Computed values

With WC+SOC, we obtain for Ga1 Sc3 (Pm-3m) a near-Fermi-level density of states (DOS, window half-width ≈ 0.2 eV) of 1.545 states/eV per atom and an average electron speed at the Fermi level of 2.022 10⁵ m/s.
With r2SCAN meta-GGA, we obtain for Co1 Si1 Ti1 (P-62m) (+1.5% shear deformation between [11-20] and [0001]) a calculated E_gap of 0.00 eV.
With optB88-vdW, we obtain for HfWTi2Si4 (Pmm2) a near-Fermi-level density of states (DOS, window half-width ≈ 0.2 eV) of 0.487 states/eV per atom.
With DFT (PBEsol), we obtain for Cd3 Mg1 S2 Se2 (R3m) (+1% isotropic strain within the (0001) plane) a V/N of 20.7 Å^3/atom.
With HSE06 hybrid DFT, we obtain for Y2TaN3O (Immm) (at 10 GPa) a V/N of 12.9 Å^3/atom.
With HSE06 hybrid DFT, we obtain for Mg5 O1 Sn2 Sr1 (Cm) a V/N of 21.8 Å^3/atom.
With r2SCAN meta-GGA, we obtain for Se3 Y8 (R-3m) a V/N of 29.3 Å^3/atom.
Calculations on CrZn3Se4 (P-43m) (no spin) with DFT (PBEsol) yield a V/N of 21.6 Å^3/atom.
With r2SCAN meta-GGA, we obtain for Ni1 Ru9 (P-6m2) ((0001) in-plane biaxial strain of -3.6%, no out-of-plane cell relaxation) a near-Fermi-level density of states (DOS, window half-width ≈ 0.2 eV) of 0.792 states/eV per atom, an E_strained − E_unstrained of 96.54 meV atom⁻¹ and a mean biaxial stress (tension positive) of -35.15 GPa.
Calculations on Ga1 N8 Sc1 Y6 (P2/m) with GW (G0W0 from HSE06) yield a calculated smallest valence-to-conduction band gap at the same k-point of 1.283 eV and a median photon energy of the optical transitions of 5.913 eV.
With OFR2, we obtain for orthorhombic Ti3Sn (4 GPa) a V/N of 17.0 Å^3/atom.
Calculations on Ti2 W1 Zr1 (P4/mmm) with DFT (PBEsol) yield an enthalpy of formation of 0.03 eV per atom.
Calculations on Cd3 Ni1 (Pm-3m) with r2SCAN meta-GGA yield an elastic tensor component C44 of 44.43 GPa, a VRH Poisson's ratio of 0.359, a polycrystalline longitudinal sound velocity of 3.756 km s⁻¹, a polycrystalline shear wave velocity of 1.759 km s⁻¹ and a Debye characteristic temperature from elastic data of 226.6 K.
With r2SCAN meta-GGA, we obtain for F6 Mg1 Mn1 Rb2 (Fm-3m) (moments aligned ferromagnetically) a magnetic moment of 0.50 Bohr magnetons per atom.
Calculations on O5 P1 Ru2 (I41/amd) with DFT (PBEsol) yield an imaginary part of the refractive index at 589 nm of 1.771, a refractive index at a wavelength of 193 nm of 2.513 and an imaginary part of the refractive index at 193 nm of 1.291.
Calculations on Al1 Ca2 O6 Rh1 (C2/m) with DFT (PBEsol) yield a magnetic moment of 0.10 Bohr magnetons per atom.
With DFT-LDA, we obtain for Cs1 H8 Pd2 Rb3 (P-4) (1 GPa) an electron band mass of 1.01 m_0.
With PET-OMat-S (machine-learned potential), we obtain for Sc4Ni (I4/m) an elastic tensor component C11 of 62.37 GPa, an elastic tensor component C12 of 54.44 GPa, an elastic tensor component C13 of 42.75 GPa, an elastic tensor component C33 of 111.6 GPa and an elastic tensor component C44 of 31.93 GPa.
With rev-vdW-DF2, we obtain for Cl6 Ge2 Pb1 (C2/m) an electron band mass of 0.52 m_0.
With SCAN, we obtain for Al1 In1 Pt1 (P4/nmm) (+2.25% axial strain along [100] at fixed cross-section) a near-Fermi-level density of states (DOS, window half-width ≈ 0.2 eV) of 0.385 states/eV per atom.
With PET-OMat-S (machine-learned potential), we obtain for Mg3 Ni6 Ta1 V2 (Cmmm) an enthalpy of formation of -0.15 eV per atom.
With PET-OMat-S (machine-learned potential), we obtain for Hf2 O7 V2 (C2/m) (remark: without LO-TO splitting) a highest optical phonon frequency at Γ of 938 cm⁻¹.
Calculations on Ba6HfSn3O14 (Amm2) with r2SCAN meta-GGA yield an electron band mass of 0.46 m_0.
Calculations on TaNb2Mo8 (C2/m) (+2% biaxial strain in the (001) plane) with PET-OMat-S (machine-learned potential) yield an E_strained − E_unstrained of 12.94 meV atom⁻¹ and a mean biaxial stress (tension positive) of 6.324 GPa.